Computed values

Compound & Case & Theory & O-H bond length within the adsorbate [Å] \\
\hline
CH2CH2OH adsorbed on Mo(110) precovered with 10.7 CO per nm² & 1.12 nm² cell & rev-vdW-DF2 & 0.98 \\